First-principles data

NH2-covered SiO2(101) in the α-cristobalite phase with an areal density of 4.9 NH2/nm², inhibitor layer of butanethiol (bound by BuSH + NH2* → C4H9S* + NH3), A = 1.63 nm² per cell | rev-vdW-DF2//r2SCAN+rVV10 (remark: r2SCAN+rVV10 missed its lab check on layers' densities and losses; the slab has a lower form; this layer may not form) | saturation density of molecules, until sites are exhausted or further molecules bind over 0.5 eV more weakly than the first 4.9 molecules per nm²
amorphous Al2O3 with 7.2 OH per nm², inhibitor layer of butanoic acid (bound by nPrCOOH + OH* → C4H7O2* + H2O), 1.11 nm² cell | optB88-vdW//r2SCAN+rVV10 (remark: r2SCAN+rVV10 missed its lab check on layers' densities and losses; one patch of a glass that a learned potential made; the slab has a lower form) | saturation density of molecules, until sites are exhausted or further molecules bind over 1.0 eV more weakly than the first 4.5 molecules per nm²